When an N vacancy near the interface of Si3N4 on the polar faces of GaN (1.2 Å into the amorphous Si3N4 from interface 1, the Ga face, (0001), of GaN against Si3N4) is calculated with r²SCAN (remark: one site in one model; the same calculation in HSE06 missed its lab check), the energy of the +1/0 transition level relative to the valence-band edge of GaN is 2.13 eV and the energy of the 0/-1 transition level relative to the valence-band edge of GaN is 2.31 eV.

We ran TASK on a (V_N + 2H) defect near the interface of Al2O3 with the GaN(0001) substrate (Ga-face GaN(0001)/Al2O3, interface no. 1, 1.5 Å on the GaN side) (remark: one site in one model; a metastable level in HSE06; the passivant doesn't stay bonded at the defect; the defect moves or rebonds away from this site; includes a wider rearrangement of the stack; its depth differs with its charge; the same calculation in HSE06 missed its lab check) and found that its energy of the +3/+2 transition level relative to the valence-band edge of GaN is 2.13 eV.

We ran TASK on a •N≡Ga3 dangling bond with an added F, near the interface of SiO2 on polar-face GaN (N-face GaN(000-1)/SiO2, interface no. 2, 1.0 Å on the GaN side) (remark: one site in one model; a lower structure may be missing; the passivant doesn't stay bonded at the defect; the defect moves or rebonds away from this site; the same calculation in HSE06 missed its lab check) and found that its energy of the 0/-1 transition level relative to the valence-band edge of GaN is 1.27 eV and its energy of the -1/-2 transition level relative to the valence-band edge of GaN is 1.79 eV.